First-principles data

Q: What does rev-vdW-DF2 give for atomic H on Ru (0001) pre-dosed with MeCp at 2.5 nm⁻² (1.59 nm² of surface per periodic cell) (remark: this method missed its lab check on clean surfaces; the clean surface's cell may differ in width)?
A: The ΔE_ads relative to the clean surface (positive = weaker adsorption) is 0.02 eV.

Task: estimate the RPBE//rev-vdW-DF2 result for RhH(PF3)4(ads) on NH-precovered Rh(111) with a NH areal density of 5.7 × 10^14 cm⁻² (1.57 nm² of surface per periodic cell) (remark: the same calculation in rev-vdW-DF2 missed its lab check on clean surfaces; an adsorbed state may be short-lived; it binds differently on the clean surface).
Answer: ΔE_ads relative to the clean surface (positive = weaker adsorption) 0.54 eV